formula & system & functional & remark & result \\
\hline
amorphous InGaZnO$_4$ & O atom (bonded to 2 In and 2 Ga at 1.88 to 2.38 Å), defect-free, quenched sample 6 & HSE06 on r2SCAN geometries & such values missed their lab check; a learned potential made the glass & quadrupole coupling C_Q of ¹⁷O -3.45 MHz \\
Ga-Zn-O in the amorphous phase (Ga:Zn at. ratio 2:1) & O atom (bonded to 2 Ga and 2 Zn; 3.19 Å from the defect) at an O vacancy (charge +2; the missing O was bonded to 1 Ga and 2 Zn; nearest metals Ga at 1.9 Å, Zn at 2.9 Å, Ga at 2.9 Å, Zn at 3.0 Å and Zn at 3.1 Å) & r2SCAN & such values missed their lab check; a learned potential made the glass & quadrupole coupling C_Q of ¹⁷O -2.65 MHz; field-gradient asymmetry η 0.29 \\
amorphous In-Ga oxide (In:Ga = 1:1) & O atom (bonded to 3 In and 1 Ga at 1.85 to 2.24 Å), defect-free, quenched sample 1 & r2SCAN & such values missed their lab check; a learned potential made the glass & quadrupole coupling C_Q of ¹⁷O 4.57 MHz; field-gradient asymmetry η 0.38 \\
amorphous In-Ga-Zn oxide (In:Ga:Zn = 2:1:1) & O atom (bonded to 3 In; 2.86 Å from the defect) at interstitial H (charge +1; as a hydroxyl; nearest metals Ga at 2.4 Å, In at 2.7 Å, In at 2.8 Å, Ga at 2.9 Å and Zn at 3.0 Å) & HSE06 on r2SCAN geometries & such values missed their lab check; a learned potential made the glass & quadrupole coupling C_Q of ¹⁷O 5.09 MHz \\
amorphous In$_2$O$_3$ & O atom (bonded to 3 In at 2.07 to 2.13 Å) (the lower in coupling of 2 such), defect-free, quenched sample 2 & HSE06 on r2SCAN geometries & such values missed their lab check; a learned potential made the glass & quadrupole coupling C_Q of ¹⁷O 4.99 MHz \\
amorphous InGaZnO_x (In/Ga/Zn molar ratio 3/2/1) & O atom (of a hydroxyl; neighbours In at 2.04 Å (which has 5 O), In at 2.16 Å (6 O); H at 0.984 Å; 0.98 Å from the defect) at interstitial H (charge -1; as a hydroxyl; nearest metals In at 2.6 Å, In at 2.7 Å, In at 2.9 Å, In at 2.9 Å and Ga at 3.2 Å) & LAK on r2SCAN geometries & such values missed their lab check; a learned potential made the glass; it may ionize in a larger cell; metals trap two of the electrons, and in HSE06 such forms are almost never as stable as charge +1; the sign means little, as η is near 1 & quadrupole coupling C_Q of ¹⁷O 5.76 MHz; field-gradient asymmetry η 0.94 \\
amorphous InGaZnO_x (In/Ga/Zn molar ratio 5/1/6) & O atom (bonded to 3 In and 1 Zn at 2.06 to 2.20 Å), defect-free, quenched sample 2 & LAK on r2SCAN geometries & such values missed their lab check; a learned potential made the glass & quadrupole coupling C_Q of ¹⁷O -1.74 MHz \\
amorphous InGaZnO_x (In/Ga/Zn molar ratio 1/3/2) & O atom (bonded to 2 Ga and 2 Zn; 3.95 Å from the defect) at an O vacancy holding two H (charge 0; as two H on metals; the missing O was bonded to 1 In, 1 Ga and 2 Zn; nearest metals Zn at 1.7 Å, Ga at 1.9 Å, Zn at 2.3 Å, In at 2.4 Å and Zn at 3.5 Å) & r2SCAN & such values missed their lab check; a learned potential made the glass & quadrupole coupling C_Q of ¹⁷O 1.25 MHz; field-gradient asymmetry η 0.85 \\
amorphous InGaZnO_x (In/Ga/Zn molar ratio 10/1/1) & O atom (bonded to 4 In at 2.15 to 2.32 Å), defect-free, quenched sample 2 & r2SCAN & such values missed their lab check; a learned potential made the glass & quadrupole coupling C_Q of ¹⁷O 1.74 MHz; field-gradient asymmetry η 0.50 \\
amorphous Ga$_2$O$_3$ & O atom (bonded to 3 Ga; 1.57 Å from the defect) at interstitial H (charge +1; as a hydroxyl; nearest metals Ga at 2.3 Å, Ga at 2.4 Å, Ga at 2.4 Å, Ga at 2.8 Å and Ga at 3.0 Å) & r2SCAN & such values missed their lab check; a learned potential made the glass & quadrupole coupling C_Q of ¹⁷O 2.58 MHz; field-gradient asymmetry η 0.30 \\
amorphous InGaZnO_x (In/Ga/Zn molar ratio 3/1/1) & O atom (bonded to 2 In, 1 Ga and 1 Zn; 3.07 Å from the defect) at an O vacancy (charge +2; the missing O was bonded to 3 In; nearest metals In at 2.2 Å, In at 2.2 Å, In at 2.7 Å, In at 3.4 Å and In at 3.6 Å) & HSE06 on r2SCAN geometries & such values missed their lab check; a learned potential made the glass; includes a lasting rearrangement of the glass & quadrupole coupling C_Q of ¹⁷O -3.20 MHz \\
amorphous InGaZnO_x (In/Ga/Zn molar ratio 4/2/3) & O atom (bonded to 2 In and 2 Zn at 1.94 to 2.28 Å), defect-free, quenched sample 1 & r2SCAN & such values missed their lab check; a learned potential made the glass & quadrupole coupling C_Q of ¹⁷O 1.75 MHz; field-gradient asymmetry η 0.27 \\
amorphous InGaZnO_x (In/Ga/Zn molar ratio 3/1/2) & O atom (bonded to 1 In, 1 Ga and 2 Zn at 1.91 to 2.12 Å), defect-free, quenched sample 3 & r2SCAN & such values missed their lab check; a learned potential made the glass & quadrupole coupling C_Q of ¹⁷O 2.65 MHz; field-gradient asymmetry η 0.53 \\
In-Zn-O in the amorphous phase (In:Zn at. ratio 1:1) & O atom (neighbours Zn at 1.96 Å (which has 4 O), Zn at 2.03 Å (4 O), In at 2.05 Å (5 O), In at 2.42 Å (3 O); 3.21 Å from the defect) at an O vacancy holding one H (charge -1; as H on metal; the missing O was bonded to 1 In and 3 Zn; nearest metals Zn at 1.8 Å, Zn at 2.1 Å, In at 2.2 Å, Zn at 2.4 Å and Zn at 3.3 Å) & HSE06 on r2SCAN geometries & such values missed their lab check; a learned potential made the glass; it may ionize in a larger cell; metals trap two of the electrons, and in HSE06 such forms are almost never as stable as charge +1; the sign means little, as η is near 1 & quadrupole coupling C_Q of ¹⁷O -2.76 MHz; field-gradient asymmetry η 0.89 \\
amorphous In-Zn oxide (In:Zn = 1:3) & O atom (bonded to 1 In and 3 Zn; 2.74 Å from the defect) at an O vacancy holding two H (charge 0; as two H on metals; the missing O was bonded to 1 In and 3 Zn; nearest metals Zn at 1.9 Å, Zn at 2.1 Å, Zn at 2.2 Å, In at 2.3 Å and Zn at 3.0 Å) & LAK on r2SCAN geometries & such values missed their lab check; a learned potential made the glass & quadrupole coupling C_Q of ¹⁷O -1.97 MHz \\
Ga-Zn-O in the amorphous phase (Ga:Zn at. ratio 1:2) & O atom (bonded to 1 Ga and 2 Zn; 1.58 Å from the defect) at interstitial H (charge -1; as a hydroxyl; nearest metals Zn at 2.4 Å, Ga at 2.4 Å, Zn at 2.4 Å, Zn at 2.7 Å and Zn at 2.7 Å) & LAK on r2SCAN geometries & such values missed their lab check; a learned potential made the glass; metals trap two of the electrons, and in HSE06 such forms are almost never as stable as charge +1 & quadrupole coupling C_Q of ¹⁷O 3.31 MHz \\
amorphous In-Zn oxide (In:Zn = 1:5) & O atom (bonded to 4 Zn; 2.74 Å from the defect) at an O vacancy (charge 0; the missing O was bonded to 1 In and 4 Zn; nearest metals Zn at 1.7 Å, Zn at 1.7 Å, In at 2.3 Å, Zn at 2.3 Å and Zn at 2.4 Å) & HSE06 on r2SCAN geometries & such values missed their lab check; a learned potential made the glass; it may ionize in a larger cell & quadrupole coupling C_Q of ¹⁷O 1.90 MHz \\
amorphous InGaZnO_x (In/Ga/Zn molar ratio 1/1/2) & O atom (bonded to 2 In and 1 Ga; 2.80 Å from the defect) at interstitial H (charge +1; as a hydroxyl; nearest metals Zn at 2.3 Å, In at 2.5 Å, Zn at 2.6 Å, In at 2.7 Å and Zn at 3.2 Å) & r2SCAN & such values missed their lab check; a learned potential made the glass & quadrupole coupling C_Q of ¹⁷O 5.54 MHz; field-gradient asymmetry η 0.21 \\